Simulation summary

Task: estimate the WC result for BaAuInGa2 (space group Imm2).
Answer: density of states within about 0.2 eV of the Fermi level 0.405 states/eV per atom

Q: What does r2SCAN meta-GGA give for CaCdOTe (space group P63mc) (remark: doubtful)?
A: The static dielectric constant is 14.

Task: estimate the r²SCANh result for LiGeN (space group P63mc).
Answer: calculated smallest direct gap 3.324 eV

Q: What does HSE06 hybrid DFT give for zircon-type BiVO4 (+1.5% strain applied along the [001] axis)?
A: The calculated band gap is 3.7 eV.